Simulation summary

r2SCAN run on wurtzite GaP in P63mc, Ni substituting for Ga, 1 in 18 (remark: doubtful: the moment doesn't fit the electron count, so bands are partly filled on this k-mesh) finished: net spin moment of the cell = 2.249 μB, largest spin moment on one atom = 1.099 μB
r2SCAN run on triclinic Ni4Ti5P4 in P-1, Co atom occupying a Ni lattice site, 1 out of 8 finished: lattice constant a = 3.481 Å, lattice constant b = 7.101 Å, lattice constant c = 7.102 Å, mean distance from the doped site to its 12 nearest neighbours = 2.548 Å, change in volume per atom = -0.200 %